Simulation summary

Crystal  Symmetry  Method  Result
KNbS3  R3m  DFT-r2SCAN  density 3.175 g/cm³; mean distance to the nearest neighbour 2.498 Å; lattice constant a 6.897 Å; lattice constant c 8.691 Å; mean distance from the S site to its first shell of neighbours 2.265 Å
Pd$_{4}$FePt$_{3}$  I4/mmm  DFT-PBEsol  density 15.31 g/cm³; mean distance to the nearest neighbour 2.735 Å; lattice constant a 5.471 Å; lattice constant c 7.733 Å; mean distance from the Pd site to its 12 nearest neighbours 2.735 Å